Calculated properties

Calculations on CH3C(O)O adsorbed on Ru(0001) with optB88-vdW//rev-vdW-DF2 (remark: the same calculation in rev-vdW-DF2 missed its lab check) yield an E_f [CH4(g)/H2O(g)/H2(g) reference] of 0.81 eV.